Nb-W compound NbW (No. 221) by SevenNet-l3i5 (machine-learned potential) -> average volume per atom 17 Å³/atom
CuAu-I ordered Ga0.5In0.5As (No. 115) by PBE0 -> theoretical energy gap 1.4 eV [experiment: Ga0.5In0.5As (alloy, F-43m): band gap 0.72 eV (polycrystal, 300 K, direct, n = 5e16 to 2.5e18 cm-3, photoconductivity)]
AlWCN (No. 156) by DFT-PBEsol -> lowest q = 0 optical phonon frequency ν_opt (minus sign if imaginary) 140.9 cm^-1
manganese nitride (MnN) (No. 225) by SevenNet-0 (machine-learned potential) (remark: not the ground state) -> average volume per atom 9 Å³/atom